First-principles data

Calculations on neutral interstitial boron (B(i)) in hexagonal zirconium nitride (ZrN) [#194] (36-atom supercell) with DFT-LDA yield an electronic DOS in a window of about ±0.4 eV centered on the Fermi energy of 0.261 states/eV per atom.
Calculations on neutral interstitial carbon (C(i)) in cubic BaAl2 [#227] (24-atom supercell) with DFT (r2SCAN) yield an electronic DOS in a window of about ±0.4 eV centered on the Fermi energy of 0.403 states/eV per atom.
Calculations on a neutral phosphorus interstitial (P(i)) in orthorhombic Hf3Si3P8 [#44] (28-atom supercell) with DFT (PBEsol) yield an electronic DOS in a window of about ±0.4 eV centered on the Fermi energy of 0.363 states/eV per atom.
With DFT (PBE), we obtain for Sr substituting for La in LaCrGe3 [P63/mmc] (25% Sr) an electronic DOS in a window of about ±0.4 eV centered on the Fermi energy of 0.300 states/eV per atom, a DOS spin polarization near EF of -21.42 %, a total spin magnetic moment of the cell of 5.983 Bohr magnetons and a highest spin moment of any atom of 1.683 Bohr magnetons.
With WC, we obtain for rhombohedral VCo2Ni [#166] an electronic DOS in a window of about ±0.4 eV centered on the Fermi energy of 0.904 states/eV per atom, a DOS spin polarization near EF of -13.73 % and a highest spin moment of any atom of 0.380 Bohr magnetons.
Calculations on Cr substituting for Mo in HfZrMo4 [F-43m] (6.25% Cr) with PBEsol+SOC yield an electronic DOS in a window of about ±0.4 eV centered on the Fermi energy of 0.646 states/eV per atom.
With DFT (r2SCAN), we obtain for an indium atom occupying a chromium lattice site (In(Cr)) in trigonal Mo3CrN4 [#164] (site fraction 1/4) an electronic DOS in a window of about ±0.4 eV centered on the Fermi energy of 0.415 states/eV per atom, a DOS spin polarization near EF of -12.13 %, a total spin magnetic moment of the cell of 7.314 Bohr magnetons and a highest spin moment of any atom of 2.207 Bohr magnetons.
Calculations on Hg substituting for In (next to 9 Al, 4 Cu and 2 In) in CuInAl [Amm2] (25% Hg) with optB88-vdW yield an electronic DOS in a window of about ±0.4 eV centered on the Fermi energy of 0.349 states/eV per atom.
Calculations on Au substituting for Pt in PtNiAl2 [I4/mmm] (1 in 8) with DFT (r2SCAN) yield an electronic DOS in a window of about ±0.4 eV centered on the Fermi energy of 0.375 states/eV per atom.
Calculations on pyrite-type platinum diantimonide with SCAN yield an electronic DOS in a window of about ±0.4 eV centered on the Fermi energy of 0.143 states/eV per atom.
With DFT-LDA, we obtain for orthorhombic ordered Hf0.8Zr0.2N [#71] an electronic DOS in a window of about ±0.4 eV centered on the Fermi energy of 0.297 states/eV per atom.
With DFT (PBEsol), we obtain for P substituting for C (site 2 of 6) in NbSiC2 [P3m1] (1 in 18) an electronic DOS in a window of about ±0.4 eV centered on the Fermi energy of 0.384 states/eV per atom.